Calculated properties

GaZnCr4S8 (space group I-4m2, no. 119) was studied in HSEsol, where its highest spin moment of any atom equals 3.004 μ_B.
A two-dimensional structure of V2NiF12 (space group P-1, no. 2) (number of layers: 1) was studied in LDA+U, where its highest spin moment of any atom equals 1.759 μ_B.
A (110) film of Mg2Sc2MnS6 (about 10 Å thick (on the ordered crystal's own axes), with Se for the outermost S) was studied in r2SCAN, where its highest spin moment of any atom equals 4.399 μ_B.
Cu2Ni3Co(110) surface (space group P4mm, no. 99) (3.5 Å thick film) was studied in HSE06 (remark: doubtful: the cells may be in different spin or electronic states, so their differences needn't come from the stated change), where its highest spin moment of any atom equals 2.339 μ_B.
SnCo4Sc5(110) surface (space group P4/mmm, no. 123) (4.3 Å thick film) was studied in r2SCAN (remark: doubtful), where its highest spin moment of any atom equals 1.545 μ_B.
Within r2SCAN+SOC, H substituting for O in scheelite-type SrMoO4 (space group I41/a) (12.5% H) (remark: doubtful: differences from other cells or methods may come from unequal k-meshes, smearings or other settings) is found to have a highest spin moment of any atom of 0.740 μ_B.
The (001) surface of NaVF4 (space group P21/c) (11.0 Å film) was studied in r2SCAN, where its highest spin moment of any atom equals 1.617 μ_B.
Within r2SCAN+D3(BJ), Ir3Na3Cs6OCl17 (space group P1, no. 1) is found to have a highest spin moment of any atom of 0.495 μ_B.